Calculations on Ga2 Sb1 Sc5 (Cmcm) with r²SCAN yield a total magnetic moment per atom of 0.00 μ_B/atom.

Calculations on orthorhombic Rb2MoO4(010) (Pnma) with r²SCAN yield a surface energy γ of 0.26 J m⁻².

Calculations on Au1 La4 Rh3(001) (Pmm2) with r²SCAN yield a surface energy γ of 0.76 J m⁻².

Calculations on As1 Ga2 Se1(211) (P4/mmm) with r²SCAN yield a surface energy γ of 0.31 J m⁻².

Calculations on Ca6ScCr(BO3)6 (R-3) with HSE yield a computed bandgap energy of 5.42 eV.

Calculations on As4 Ba3 Si2 (C2/c) with r²SCAN yield a D_calc of 4.61 g/cc, a signed distance to the hull of all other phases (positive above) of -14 meV atom⁻¹ and a cohesive energy of 3.98 eV atom⁻¹.

With r²SCAN, we obtain for interstitial C in Sc2ZnN (Cmcm) a single-atom carbon binding energy in the host of 0.48 eV, a lattice volume expansion due to a single carbon interstitial of 3.7 Å^3 and a net cell magnetic moment change ΔM for one added C atom of 0.00 μB.

With HSE06 with spin-orbit coupling, we obtain for Ba6 H1 O1 Rb2 Sb5 (I4/mcm) an Eg,dir − Eg (HSE06+SOC) of 0.14 eV and a HSE06 band gap reduction due to spin-orbit coupling of 0.05 eV.

With r²SCAN, we obtain for Ge3 Pt1 Sr1(100) (I4mm) (slab: large) an E_ads(H) from r2SCAN of -0.156 eV, a CO adsorption energy (r2SCAN) of -0.99 eV and a difference in adsorption energy (H minus CO) at the r2SCAN level of 0.83 eV.

Calculations on P1 Sc1 Zr1 (Pnma) with r²SCAN yield a ΔHf of -1.15 eV atom⁻¹.

With r²SCAN, against HSE06's band edges, we obtain for the Co_{Ti} defect in O6 Sn1 Ti2 (P-31m) a donor energy level below the bottom of the conduction band of 2.63 eV, an acceptor energy level EA measured from the top of the valence band of 1.48 eV and a deepest defect level measured from the nearest band edge of 1.48 eV.

Calculations on Bi3 Sc4 Te1 (Pm-3m) with r²SCAN yield a total magnetic moment per atom of 0.00 μ_B/atom.

Experimentally, Li2CdSnS4 (Pmn21) has a band gap of 3.26 eV (orthorhombic). With HSE, we obtain for wurtz-stannite Li2CdSnS4 a computed bandgap energy of 3.06 eV.

Calculations on Al1 Fe1 Si2 (Cmcm) with GGA-PBEsol yield a D_calc of 4.51 g/cc and an electronic density of states at the Fermi level N(EF) of 0.39 per eV per atom.

With HSE, we obtain for Mg11 Mn2 O13 (Immm) a mean atomic volume of 9.5 Å³ per atom.

With r²SCAN+rVV10, we obtain for Ag2 Be1 S4 Sn1 (I-4) a D_calc of 4.68 g/cc, a signed distance to the hull of all other phases (positive above) of 18 meV atom⁻¹ and a cohesive energy of 3.79 eV atom⁻¹.

Calculations on CuZn3InS5 (C2221) with HSE yield a computed minimum direct energy gap of 2.19 eV and a computed E_gap with SO coupling of 2.19 eV.

Calculations on Mn2 N1 Zn1 (P2_1/m) with r²SCAN yield a maximum local moment m_max of 3.18 μB, a magnetization of 0.00 T, a magnitude of the spin polarisation P at the Fermi energy of 0.00 % and an energy advantage of parallel spin alignment over the best alternative arrangement of -220 meV per magnetic atom.

Calculations on B3 Na1 (P4/mbm) with HSE yield a computed minimum direct energy gap of 1.62 eV, a D_calc of 2.33 g/cc and a signed distance to the hull of all other phases (positive above) of -15 meV atom⁻¹.

Calculations on I5 La1 Mg1 (Cmcm) with r²SCAN+rVV10 yield a D_calc of 4.99 g/cc, a signed distance to the hull of all other phases (positive above) of 21 meV atom⁻¹ and a cohesive energy of 3.42 eV atom⁻¹.

Calculations on Na2PbO2 (P-1) with G0W0 with spin-orbit coupling yield a computed bandgap energy of 3.27 eV.

Calculations on Mg2Ni3Si Laves phase with r²SCAN+rVV10 yield a bulk elastic modulus of 143 GPa.

Calculations on In1 Rh3 Se2 Sn1 (R-3m) with r²SCAN+rVV10 yield a ΔHf of -0.50 eV atom⁻¹.

With r²SCANh, we obtain for Be8 Mg7 Os1 P32 Si16 (P1) a computed bandgap energy of 0.73 eV.

With r²SCAN+rVV10, we obtain for Ba19 In9 N9(11-1) (C2/m) a vacuum work function of 2.34 eV.

With r²SCAN+rVV10, we obtain for Mg2 S1 Se2 Zn1 (Cmc2_1) a D_calc of 3.56 g/cc, a signed distance to the hull of all other phases (positive above) of 46 meV atom⁻¹ and a cohesive energy of 3.59 eV atom⁻¹.

Calculations on Cu1 Ga1 Te4 Zn2 (I-42m) with r²SCAN with spin-orbit coupling yield an overall proportion of VBM spin polarization along one axis from r2SCAN of 50 %, a CBM spin splitting (r2SCAN) of 0.000 meV, a coefficient of the k-linear term in the conduction-band-edge spin splitting calculated with r2SCAN of 0.01 eV Å, a Rashba contribution to the spin texture at the conduction band edge (r2SCAN) of 0.00 % and a valley splitting energy at the top of the valence band with the r2SCAN meta-GGA of 0.000 meV.

With r²SCAN, we obtain for TiMnGa2 (P4/mmm) a mean atomic volume of 14.9 Å³ per atom.

Calculations on the (001) surface of Pd6CuTe (C2/m) with BEEF-vdW, on RPBE's structures yield an adsorption energy ΔE_C calculated with the BEEF-vdW functional of 2.02 eV, an E_ads of CH3 (BEEF-vdW) of 0.88 eV and a BEEF-vdW adsorption energy of C relative to that of CH3 of 1.14 eV.

With r²SCAN+U, we obtain for B2 Ni1 O6 Sn1(10-14) (R-3) an ionization potential of 7.04 eV.

Calculations on Bi4 Cu4 O32 S1 W7(1-10) (P1) with r²SCAN (remark: perhaps lowered by a distortion) yield a surface energy γ of 0.48 J m⁻².

With r²SCAN+rVV10, we obtain for F3 N3 S3(14-50) (R-3) a surface energy γ of 0.15 J m⁻².